| Formula | Space group | System | Method | Remark | Result |
|---|---|---|---|---|---|
| low-density amorphous structure of InGaZnO4 at 4.75 grams per cubic centimetre | - | O atom (bonded to 1 In, 1 Ga and 2 Zn; 3.26 Å from the defect) at an O vacancy holding one H (charge -1; as H on metal; the missing O was bonded to 1 In, 2 Ga and 1 Zn; nearest metals Ga at 1.9 Å, Ga at 2.2 Å, In at 2.3 Å, Ga at 2.9 Å and Zn at 3.0 Å) | DFT-r2SCAN | such values missed their lab check; a learned potential made the glass; metals trap two of the electrons, and in HSE06 such forms are almost never as stable as charge +1; the sign means little, as η is near 1 | ¹⁷O NMR quadrupolar coupling parameter C_Q -1.80 MHz; quadrupolar asymmetry parameter η_Q 0.96 |
| aluminum (110) surface, bare before adsorption, with 26.7 × 10¹⁴ H atoms/cm² adsorbed | - | in-plane supercell area: 0.90 nm2 | r²SCAN+rVV10 | a rebuilt layer, which a real surface needn't reach; from a provisional projection | avg. ICOHP (Al–Al back bonds, intact), before modification, surface Al binding 1 added H -1.66 eV; mean ICOHP per intact Al–Al back bond in the modified surface, surface Al carrying 1 added H -2.13 eV |
| amorphous Ga2O3 | - | Ga atom (neighbours O at 1.85, 1.88 and 1.93 Å; H at 2.05 Å; nearest metal Ga at 3.09 Å; 1.83 Å from the defect) with the most spin in its sphere at an O vacancy holding one H (charge 0; as H on metal; the missing O was bonded to 3 Ga; nearest metals Ga at 1.8 Å, Ga at 2.2 Å, Ga at 2.2 Å, Ga at 3.0 Å and Ga at 3.2 Å) | LAK on r²SCAN geometries | a learned potential made the glass; this form is never the stable one in HSE06 | s-orbital spin population in the atom's PAW sphere 0.210 electrons; atomic p spin population (PAW sphere) 0.117 electrons; d component of the site-projected spin magnetisation (PAW sphere) -0.007 electrons |
| GaAs | F-43m | As knock-on, individual trajectory, 144-atom cell, T = 0 K, struck atom bound to 4 Ga atoms and given 10.9 eV of kinetic energy, directed about 3° from [-1-1-1] and 3° from the direction of a bonding partner, Ga atom 2.5 Å forward along the recoil axis at a lateral offset of 0.1 Å | RPBE on r²SCAN geometries | not checked against measurements | stored defect energy after relaxation 4.44 eV |